Calculated properties

We ran PBE+D3(BJ) on a sheet of CuTe2Cl (P21/c) (1 layer) and found that its electron affinity χ is 4.16 eV.
We ran PBE+D4 on a (110) film of InAs (about 9 Å thick, with Sb for the outermost As) and found that its electron affinity χ is 3.78 eV.
When the (100) face of tetragonal HfO2 (No. 137) (t_film = 3.6 Å) is calculated with rev-vdW-DF2, the electron affinity χ is 2.50 eV. Measurements on HfO2 (phase not stated) find an electron affinity of 2.5 eV.
We ran rev-vdW-DF2 on a nanosheet of monoclinic WMoTe4 (No. 12) (2L) and found that its electron affinity χ is 3.97 eV.
When the (110) face of galena (PbS) (t_film = 8.5 Å) is calculated with PBE, the electron affinity χ is 3.27 eV. As measured, PbS (Fm-3m) has an electron affinity of 4.6 eV (300 K).
We ran PBEsol on a (110) film of SrF2 (about 8 Å thick, with Pb for the outermost Sr) and found that its electron affinity χ is 1.78 eV.
We ran HSE06 on the (010) surface of Si2N2O (Cmc21) (11.0 Å film) and found that its electron affinity χ is 2.91 eV.
When a nanosheet of Sc3Sb3SeS2Te6 is calculated with HSE06 (remark: doubtful), the electron affinity χ is 3.20 eV.